Computed values

LC-ωPBE-D3(BJ)/SMD//B3LYP-D4 run on cleavage of Si-O in Si(OH)3-OB(OH)2 (cluster model for borosilicate glass) by HF alongside H3PO4, in water, explicit solvation by 3 extra waters, 1 molar etchant in preassociated form, associative channel (remark: this method missed its lab check) finished: Gibbs energy of the reactant complex relative to the separated reactants (25 °C) = 19.9 kJ/mol, Gibbs energy of the first transition state relative to the separated reactants (Si-F forms and 2 H transfers, 25 °C) = 66.7 kJ/mol, Gibbs energy of the first intermediate relative to the separated reactants (adduct, 25 °C) = 21.2 kJ/mol, Gibbs energy of the second transition state relative to the separated reactants (H transfer, 25 °C) = 30.9 kJ/mol, Gibbs energy of the second intermediate relative to the separated reactants (adduct, 25 °C) = 18.0 kJ/mol, Gibbs energy of the third intermediate relative to the separated reactants (adduct, 25 °C) = 23.7 kJ/mol
binary-encounter-Bethe (BEB) theory on G0W0 levels//ωB97X-D3(BJ) run on gaseous CoCl(OH), name: chloro(hydroxo)cobalt (remark: not checked against measurements) finished: total electron-impact ionization cross section at 12 eV = 0.106 Å², total electron-impact ionization cross section at 15 eV = 1.10 Å², total electron-impact ionization cross section at 20 eV = 2.85 Å², total electron-impact ionization cross section at 30 eV = 5.34 Å², total electron-impact ionization cross section at 50 eV = 7.69 Å², total electron-impact ionization cross section at 70 eV = 8.42 Å²
B3LYP-D4/C-PCM run on first transition state in the aqueous cleavage of the Si-Si bond of Si(SiH3)(OH)2-SiH3 (a cluster model of silicon) by HF2⁻, 6 further explicit waters, etchant at 1 mol/L, associative path; at this point: Si-F forms finished: Si-Si distance (bond to the leaving group) = 2.388 Å, magnitude of the imaginary frequency = 120 cm-1, Si-F distance (forming bond) = 2.091 Å, angle between the forming bond and the bond to the leaving group = 177 degrees
r2SCAN+rVV10 run on bare Mo(110), band of the C-H stretch of CH3 bonded to Ga and Mo (the lower in wavenumber of 2 such; one mode per cell) at the reacting site after the step GaMe3 → GaMe2* + Me*, 1.1 nm² cell (remark: not checked against measurements; the product may have lower forms) finished: infrared intensity (per cell, field normal to the surface) = 0.7 km/mol
RPBE//rev-vdW-DF2 run on the reaction AlCpI2* → AlI2* + (Cp)* on Al/Cu-terminated θ-CuAl2(101) finished: activation barrier from the adsorbed reactant = 0.45 eV, energy of the transition state relative to the gas-phase reactant = -0.14 eV
r2SCAN+rVV10 run on layered hexagonal phase of GaN containing calcium at 8.33% and zirconium at 8.33% of the cation sites, constrained to stay flat, pinned to the wurtzite polymorph's (0001) surface mesh, biaxial in-plane strain of -2%, cation disorder from a single Ga40Ca4Zr4N48 SQS finished: volume per cation site = 24.19 Å³, c/a ratio = 1.704, mean in-plane stress (positive if tensile) = -19.6 GPa
r2SCAN+rVV10 run on bare monoclinic HfO2(-111), F atom (bonded to 2 Hf of the surface) of the adsorbed product of the step WF6 → WF5* + F*, coverage 0.76 per nm² (remark: the product may have lower forms) finished: shortest bond length F-Hf (to the surface) = 2.07 Å, longest bond length F-Hf (to the surface) = 2.50 Å, height above the adsorbate-free surface's top heavy atom = 0.2 Å
r2SCAN+rVV10 run on silicon (100) surface in the 2×1 reconstruction with one fluorine atom at each end of every dimer, etch step (*Si)2(*SiF)SiF + F2(g) → (*Si)(*SiF)SiF2 + *SiF (F2 breaking the Si-Si back bond; biaxially strained by -2%), simulation cell of 1.14 nm² (remark: its k-points omit Γ, so the gap may be too wide) finished: highest occupied level of the slab (before the step, relative to vacuum) = -6.60 eV, lowest unoccupied level of the slab (before the step, relative to vacuum) = -5.20 eV, highest occupied level of the slab (after the step, with any gaseous product gone, relative to vacuum) = -6.74 eV, lowest unoccupied level of the slab (after the step, with any gaseous product gone, relative to vacuum) = -5.30 eV
r2SCAN+rVV10 run on polar tetragonal (P4mm) BaTiO3(001) slab between the (001) faces of two short-circuited platinum electrodes, 17 cation planes thick, ending in TiO2, fcc Pt strained to fit the film, abrupt single-domain model, with Nb in place of all the outermost cations at its top interface, polarized toward the top interface, reached by spontaneous reversal from the opposite polarity, at the interface that the polarization points toward (remark: not checked against measurements) finished: areal density of contacts from the film's Nb to the electrode's Pt = 6.4 per nm², shortest length of contacts from the film's Nb to the electrode's Pt = 2.41 Å, mean length of contacts from the film's Nb to the electrode's Pt = 2.41 Å
PBE0-D3(BJ)//ωB97X-D3(BJ) run on gaseous CoCp(NMe3), name: (cyclopentadienyl)(trimethylamine)cobalt (remark: not checked against measurements; the ion is at best metastable) finished: anion vertical detachment energy (the anion is in loosely held pieces) = 0.96 eV
rev-vdW-DF2//r2SCAN+rVV10 run on pyridine adsorbed on Ge(100)-(2×1), with one SH and one H on each dimer, and every SH on the same side of the row, molecularly adsorbed at 0.78 per nm² (remark: not checked against measurements; at best metastable, as a reacted form is lower in r2SCAN+rVV10) finished: adsorption energy (negative if bound) = -0.56 eV
ωB97X-D3(BJ) run on exchange reaction SiH2ClCH3(g) + Al(CH3)3(g) → SiH2(CH3)2(g) + Al(CH3)2Cl(g) finished: Si-Cl distance (reacting bond in the first reactant) = 2.06 Å, Si-Cl Mayer bond order (reacting bond in the first reactant) = 1.11, Hirshfeld charge on the Si in the first reactant = 0.35 e, Al-C distance (reacting bond in the second reactant) = 1.96 Å, Al-C Mayer bond order (reacting bond in the second reactant) = 1.05, Hirshfeld charge on the Al in the second reactant = 0.59 e
rev-vdW-DF2 run on Si(OEt)4 adsorbed on W(110), with half a layer of O in threefold hollows (2×1), molecularly adsorbed at 0.88 per nm² (remark: not checked against measurements) finished: adsorption energy (negative if bound) = -1.26 eV
PBEsol on HSE06 geometries run on tetragonal rutile SnO2, defect pair of antimony on the tin site and a tin monovacancy, charge -2, spin 1/2, about C1 symmetry, nucleus: Sb with 6 O at 1.88 to 2.07 Å, part of the defect, 5.11 Å from the atom with the most spin (remark: not fully relaxed) finished: net spin on the atom (in its Voronoi cell) = 0.000 electrons
r2SCAN on HSE06 geometries run on monoclinic ZrO2 (space group P2_1/c, #14), defect pair of germanium on the zirconium site and scandium on the zirconium site, charge 0, spin 1/2, about C1 symmetry, nucleus: Sc with 6 O at 2.05 to 2.28 Å, part of the defect, 2.85 Å from the atom with the most spin (remark: transition-metal guests' couplings missed their lab check; a lower, rearranged state exists) finished: isotropic ⁴⁵Sc hyperfine coupling a = 0.86 MHz, axial ⁴⁵Sc hyperfine coupling b (A∥ = a + 2b) = 1.49 MHz
DFT (LDA) run on layered hexagonal phase of AlN containing magnesium at 16.7% and hafnium at 16.7% of the cation sites, constrained to stay flat, pinned to the wurtzite polymorph's (0001) surface mesh, biaxial in-plane strain of +3%, cation disorder from a single Al32Mg8Hf8N48 SQS (remark: not checked against measurements) finished: lattice constant a = 3.315 Å, lattice constant c = 4.324 Å
ωB97X-D3(BJ) run on the product complex of the gas-phase protolysis Hf(N(CH3)2)3Cp + N2H4 → Hf(N(CH3)2)2(NH2NH)Cp + HN(CH3)2, singlet finished: Hf-N distance (bond that the reaction breaks) = 2.57 Å, Hf-N Mayer bond order (bond that the reaction breaks) = 0.23, H-N distance (bond that the reaction breaks) = 3.11 Å, H-N Mayer bond order (bond that the reaction breaks) = 0.00, Hf-N distance (bond that the reaction forms) = 2.10 Å, Hf-N Mayer bond order (bond that the reaction forms) = 1.31
DFT (r2SCAN) run on a-In–Ga–Zn–O with cation ratio In:Ga:Zn = 1:3:2, O atom (bonded to 1 Ga and 4 Zn; to 4 Zn without the defect; 2.89 Å from the defect) at interstitial H (charge -1; as H on metal; nearest metals In at 1.9 Å, Ga at 1.9 Å, Zn at 2.0 Å, Ga at 3.1 Å and Ga at 3.3 Å) (remark: such values missed their lab check; a learned potential made the glass; usually not the lowest form at this charge; the sign means little, as η is near 1) finished: quadrupole coupling C_Q of ¹⁷O = 2.13 MHz, field-gradient asymmetry η = 0.95
hybrid DFT (HSE06) run on CdTe, osmium on the cadmium site, overall spin moment 0 μB when the defect charge is +2, 1 μB when it is +1 (remark: from an extrapolated curve; such barriers missed their lab check, and real ones can be far lower) finished: classical capture barrier from the configuration-coordinate curves (electron capture at charge +2) = 0.70 eV
RPBE//r2SCAN+rVV10 run on InF3 (01-12), reaction In* + F* + CF3COOH(g) → In(CF3COO)* + HF(g) at a top In atom (originally bonded to 6 F), surface area of 1.17 nm² per cell (remark: not checked against measurements) finished: reaction energy of the ligand's uptake = -0.28 eV
r2SCAN on HSE06 geometries run on rutile TiO2 (space group P4_2/mnm, #136), nickel on the titanium site, charge +1, spin 1/2, about C1 symmetry, nucleus: O with 1 Ni at 1.88 Å and 2 Ti at 1.90 to 2.10 Å, 2.6 Å from the atom with the most spin (remark: this charge is never the stable one; the ground state is unsure; in a test radical the isotropic part was over 25% off the all-electron value) finished: isotropic ¹⁷O hyperfine coupling a = -4.85 MHz, axial ¹⁷O hyperfine coupling b (A∥ = a + 2b) = -5.41 MHz
PW6B95-D3(BJ)//ωB97X-D3(BJ) run on gas-phase ligand exchange Ni(CH2CHCH2)Cp + Al(C2H5)3 → Ni(C2H5)Cp + Al(CH2CHCH2)(C2H5)2 (remark: not checked against measurements; spin-contaminated) finished: transition-state enthalpy at 298 K (relative to the separated reactants, singlet path, step 2 of 2) = 67.2 kJ/mol
transition-state theory with Eckart tunneling on PBE0-D3(BJ)//ωB97X-D3(BJ) run on gas-phase ligand exchange Mo(CH2CHCH2)Cp(CO)2 + AlI3 → MoCpI(CO)2 + Al(CH2CHCH2)I2 (remark: not checked against measurements) finished: log10 of the rate constant in cm³ molecule⁻¹ s⁻¹ (100 °C, high-pressure limit) = -25.1, log10 of the rate constant in cm³ molecule⁻¹ s⁻¹ (200 °C, high-pressure limit) = -21.4, log10 of the rate constant in cm³ molecule⁻¹ s⁻¹ (300 °C, high-pressure limit) = -19.6, log10 of the rate constant in cm³ molecule⁻¹ s⁻¹ (400 °C, high-pressure limit) = -18.9
optB86b-vdW on r2SCAN geometries run on W2C (space group P-31m, #162), Ga in solid solution, chemical potentials bounded by the elemental phases or spontaneous vacancy formation, competing compounds not considered (remark: not checked against measurements) finished: equilibrium activation energy of diffusion as an interstitial, from its most stable site (W-rich) = 4.06 eV, equilibrium activation energy of diffusion as an interstitial, from its most stable site (C-rich) = 4.14 eV